| Crystal | Space group | Method | Result |
|---|---|---|---|
| Ba2CaCr2O6 | No. 139 | r²SCAN+U | formation energy -2.74 eV per atom |
| HfRh6Ga5 | No. 65 | DFT-r2SCAN | unscreened plasma energy of free electrons 3.91 eV; least unscreened plasma energy over polarisations 2.92 eV; lowest plasmon 18.91 eV; sunlight absorbed by an opaque piece 49 %; daylight through a 10 nm film 27 %; width of hyperbolic range 0.00 eV |
| Eu2Pt2O7 pyrochlore | - | DFT-r2SCAN | site moments (Eu) 5.94 μB |
| Cs3Nb2S11 | No. 14 | r²SCAN+rVV10 | electron density of states mass 7.2 m_e; effective density of conduction states at 300 K 4.9e+20 per cm³; distance to the next conduction band 0.00 eV; hole mass 7.3 m_e; hole density of states mass 4.8 m_e; effective density of valence states at 300 K 2.7e+20 per cm³ |